First-principles data

PBEsol predicts that a neutral Y vacancy in fergusonite YNbO4 in C2/c (24-atom cell, from the pure elements) has a formation energy of 14.90 eV.
TPSS gives neutral interstitial O (O$_{\mathrm{i}}$) in RuRh in No. 166 (supercell size: 32 atoms, chemical potential limit: Ru-rich) (remark: doubtful: it includes the strain energy of another functional's geometry) a formation energy of 1.26 eV.
r2SCAN predicts that neutral Al on the Ga site (Al$_{\mathrm{Ga}}$) (6-fold site) in InGa$_2$AlO$_6$ in No. 8 (vs. pure elements, 30 atoms/cell) has a formation energy of -3.01 eV.
PET-OMat-S (machine-learned potential) predicts that neutral Ge on the Si site (Ge$_{\mathrm{Si}}$) (site 4 of 5) in ordered Sn$_{0.0625}$Ge$_{0.0625}$Si$_{0.875}$ in No. 111 (vs. pure elements, 32 atoms/cell) has a formation energy of 0.03 eV.
r2SCAN gives the neutral Y vacancy (V$_{\mathrm{Y}}$) in YHg in No. 221 (supercell size: 32 atoms, chemical potential limit: Y-rich) a formation energy of 1.81 eV.
PBE gives the neutral Ti vacancy (V$_{\mathrm{Ti}}$) (site 2 of 5) in ordered TiSi$_{0.75}$Ge$_{0.25}$ in No. 10 (vs. pure elements, 32 atoms/cell) a formation energy of 1.40 eV.
PBE+D3(BJ) gives neutral As on the Al site (As$_{\mathrm{Al}}$) (next to 1 As and 3 Bi) in Al$_2$AsBi in No. 156 (vs. pure elements, 36 atoms/cell) (remark: doubtful: it includes the strain energy of another functional's geometry) a formation energy of 1.08 eV.
PET-OMat-S (machine-learned potential) gives the neutral Au vacancy (V$_{\mathrm{Au}}$) in Mg$_6$AuAg in No. 123 (vs. pure elements, 32 atoms/cell) a formation energy of 2.18 eV.
PBE+D3(BJ) predicts that the neutral K vacancy (V$_{\mathrm{K}}$) (next to 3 Br and 3 Cl) in K$_3$Cl$_2$Br in No. 187 (vs. pure elements, 24 atoms/cell) (remark: doubtful: it includes the strain energy of another functional's geometry) has a formation energy of 5.12 eV.
PET-OMat-S (machine-learned potential) predicts that neutral interstitial H (H$_{\mathrm{i}}$) in ordered Mg$_{0.5}$Zn$_{0.5}$O in No. 26 (vs. pure elements, 32 atoms/cell) has a formation energy of 1.51 eV.
LDA predicts that the neutral Cd vacancy (V$_{\mathrm{Cd}}$) in Ag$_3$Cd in No. 194 (supercell size: 24 atoms, chemical potential limit: Ag-rich) (remark: doubtful: it includes the strain energy of another functional's geometry) has a formation energy of 1.36 eV.
PET-OMat-S (machine-learned potential) predicts that the neutral Hf vacancy (Vac$_{\mathrm{Hf}}$) in HfTiVN$_3$ in No. 156 (vs. pure elements, 24 atoms/cell) has a formation energy of 2.50 eV.
PBEsol predicts that the neutral S vacancy (V$_{\mathrm{S}}$) (next to 4 Mg and 2 Zn) in ordered Mg$_{0.75}$Zn$_{0.25}$S in No. 65 (vs. pure elements, 32 atoms/cell) has a formation energy of 3.28 eV.
TPSS gives the neutral Ga self-interstitial (Ga$_{\mathrm{i}}$) in ordered Ga$_{0.2}$Al$_{0.8}$Sb in No. 160 (vs. pure elements, 40 atoms/cell) (remark: doubtful: it includes the strain energy of another functional's geometry) a formation energy of 1.75 eV.
r2SCAN predicts that the neutral Sc vacancy (V$_{\mathrm{Sc}}$) (site 4 of 4) in ordered Sc$_{0.875}$In$_{0.125}$N in No. 12 (vs. pure elements, 32 atoms/cell) (remark: doubtful: it includes the strain energy of another functional's geometry) has a formation energy of 10.32 eV.
PBE gives neutral interstitial H (H$_{\mathrm{i}}$) in Rb$_2$MnS$_2$ in No. 72 (vs. pure elements, 30 atoms/cell) (remark: not the ground state) a formation energy of 0.77 eV.